Calculated properties

Crystal & Symmetry & System & Method & Result \\
\hline
SiGe & F-43m & recoiling Ge atom, bonded to 4 Si, 144-atom cell at 0 K, kicked along [-0.08 -1 -0.75], 33° from pointing at a bonded neighbour, on a line that passes 0.6 Å from the Ge atom 3.9 Å ahead & r2SCAN molecular dynamics & farthest excursion of the struck atom (after a recoil of 6.91 eV) 1.68 Å; farthest excursion of the struck atom (after a recoil of 8.29 eV) 1.95 Å; farthest excursion of the struck atom (after a recoil of 9.95 eV) 2.20 Å; farthest excursion of the struck atom (after a recoil of 11.9 eV) 2.43 Å; farthest excursion of the struck atom (after a recoil of 14.3 eV) 2.66 Å; farthest excursion of the struck atom (after a recoil of 15.7 eV) 2.77 Å \\
magnesium oxide (MgO) & Fm$\bar{3}$m & Mg primary knock-on atom (PKA), PKA coordinated by 6 O, 184-atom supercell, 0 K, recoil direction [-1 -0.15 0.14], 12° from the direction to a bonded neighbor, impact parameter 0.4 Å with the O atom 2.0 Å ahead & r2SCAN molecular dynamics & farthest excursion of the struck atom (after a recoil of 11.9 eV) 0.99 Å; farthest excursion of the struck atom (after a recoil of 17.2 eV) 1.14 Å; farthest excursion of the struck atom (after a recoil of 24.8 eV) 1.35 Å; farthest excursion of the struck atom (after a recoil of 35.7 eV) 1.66 Å; farthest excursion of the struck atom (after a recoil of 42.8 eV) 1.85 Å; farthest excursion of the struck atom (after a recoil of 51.4 eV) 2.07 Å \\
germanium (Ge) & Fd$\bar{3}$m & Ge primary knock-on atom (PKA), PKA coordinated by 4 Ge, 144-atom supercell, 0 K, recoil direction [-0.04 -0.73 1], 35° from the direction to a bonded neighbor, impact parameter 0.6 Å with the Ge atom 4.0 Å ahead & r2SCAN molecular dynamics & farthest excursion of the struck atom (after a recoil of 6.91 eV) 1.88 Å; farthest excursion of the struck atom (after a recoil of 8.29 eV) 2.31 Å; farthest excursion of the struck atom (after a recoil of 9.95 eV) 2.70 Å; farthest excursion of the struck atom (after a recoil of 11.9 eV) 3.07 Å; farthest excursion of the struck atom (after a recoil of 14.3 eV) 3.42 Å; farthest excursion of the struck atom (after a recoil of 17.2 eV) 5.25 Å \\
silicon (Si) & Fd$\bar{3}$m & Si primary knock-on atom (PKA), PKA coordinated by 4 Si, 144-atom supercell, 0 K, recoil direction [0.72 1 0.27], 24° from the direction to a bonded neighbor, impact parameter 1.0 Å with the Si atom 2.1 Å ahead & r2SCAN molecular dynamics & farthest excursion of the struck atom (after a recoil of 18.8 eV) 2.80 Å; farthest excursion of the struck atom (after a recoil of 20.6 eV) 2.85 Å \\
silicon carbide (SiC) & F$\bar{4}$3m & C primary knock-on atom (PKA), PKA coordinated by 4 Si, 184-atom supercell, 0 K, recoil direction [0.32 -0.48 1], 26° from the direction to a bonded neighbor, impact parameter 0.8 Å with the Si atom 1.7 Å ahead & r2SCAN molecular dynamics & farthest excursion of the struck atom (after a recoil of 39.1 eV) 4.82 Å; farthest excursion of the struck atom (after a recoil of 42.8 eV) 5.67 Å \\
silicon nitride (Si$_3$N$_4$) & - & N primary knock-on atom (PKA), β-phase Si$_3$N$_4$, primary knock-on atom off the C$_3$ axes, 3-fold coordinated by Si, 182-atom simulation cell at 0 K, launched roughly 3° off the direction that stretches one of its bonds, 54° from head-on with a bonded neighbour, 93° to the c-axis, aimed to miss the N atom 4.2 Å ahead by 0.2 Å & r2SCAN molecular dynamics & farthest excursion of the struck atom (after a recoil of 11.9 eV) 1.30 Å; farthest excursion of the struck atom (after a recoil of 14.3 eV) 1.59 Å; farthest excursion of the struck atom (after a recoil of 17.2 eV) 2.02 Å; farthest excursion of the struck atom (after a recoil of 18.8 eV) 2.30 Å; farthest excursion of the struck atom (after a recoil of 20.6 eV) 4.33 Å \\
AlN & P63mc & recoiling N atom, wurtzite structure, bonded to 4 Al, 192-atom cell at 0 K, kicked about 3° off the line of one of its bonds, away from that neighbour, 68° from pointing at a bonded neighbour, 106° from the c axis, on a line that passes 1.4 Å from the N atom 4.1 Å ahead & r2SCAN molecular dynamics & farthest excursion of the struck atom (after a recoil of 11.9 eV) 1.81 Å; farthest excursion of the struck atom (after a recoil of 14.3 eV) 2.18 Å; farthest excursion of the struck atom (after a recoil of 17.2 eV) 3.13 Å; farthest excursion of the struck atom (after a recoil of 20.6 eV) 4.15 Å; farthest excursion of the struck atom (after a recoil of 22.6 eV) 4.96 Å; farthest excursion of the struck atom (after a recoil of 24.8 eV) 5.24 Å \\
alumina (Al$_2$O$_3$) & - & Al primary knock-on atom (PKA), α-Al2O3 structure type, 6 coordinating O atoms, supercell of 190 atoms at 0 K, momentum imparted along [0.05 0.95 -1 -0.04], 38° from the vector to a coordinating atom, O atom 4.3 Å ahead lying 0.8 Å off the recoil line & r2SCAN molecular dynamics & farthest excursion of the struck atom (after a recoil of 11.9 eV) 1.59 Å; farthest excursion of the struck atom (after a recoil of 14.3 eV) 1.82 Å; farthest excursion of the struck atom (after a recoil of 15.7 eV) 2.05 Å; farthest excursion of the struck atom (after a recoil of 17.2 eV) 2.82 Å \\